Crystal; Space group; Functional; Result; measured
ScRhH (scandium rhodium hydride); P4/mmm; r²SCAN; net magnetization 0.00 μB/atom; -
LaLuMn2O6 (lanthanum lutetium manganese oxide); R3; r²SCAN; E_form -2.95 eV atom⁻¹; -
FeGa3As4 (iron gallium arsenide); P-4m2; r2SCAN+rVV10; "site magnetic moment (max.) 3.32 μB; saturation magnetization 0.00 T; energy by which FM order is favored over the best competing order -392 meV per magnetic atom"; -
KLiCdTe2 (potassium lithium cadmium telluride); P3m1; at 0 K, r2SCAN+rVV10; "largest clamped electro-optic coefficient 5.37 pm/V; largest n³r at constant strain 69.4 pm/V; best-direction ratio of clamped n³r to the dielectric constant along the field 7.69 pm/V"; -
Bi4SI2; C2/m; r2SCAN+D4; net magnetization 0.00 μB/atom; -
Na3CoH6 (sodium cobalt hydride); R-3; r²SCAN; ε(0) 8.6; -
Tc5ZnGa3Si6 (technetium zinc gallium silicide); P1; HSE; calculated band gap 0.84 eV; -
BiNbO4; P2/c; r²SCAN; calculated band gap 2.55 eV; BiNbO4 (phase not stated): band gap 3.5 eV
PtSeS; F-43m; r2SCAN+rVV10; CBM effective mass 0.35 m_0; -
intermetallic MgPd3In; I4mm; GGA-PBEsol; net magnetization 0.00 μB/atom; -
YNi2Zn3; P6/mmm; GGA-PBEsol; E_form -0.41 eV atom⁻¹; -
LiBa2NF2; Immm; r²SCAN; "ρ_calc 4.40 g/cc; energy relative to competing phases 114 meV per atom; cohesive energy 4.29 eV atom⁻¹"; -